Calculated properties

Calculations on the reaction O-H* + B2H6 → O-B2H5* + H2 on dried a-SiO₂ with strained, exposed Si sites and 1.4 free OH/nm² (1.45 nm² cell, gas at 10 Pa) with transition-state theory on ωB97M-V//r²SCAN+rVV10 (remark: r2SCAN+rVV10 missed its lab check on sticking probabilities; one patch of a glass that a learned potential made; other bonds change too; the slab has a lower form; with estimated vibrations) yield a log10(k/s⁻¹) from the adsorbed state at 250 °C of 0.5.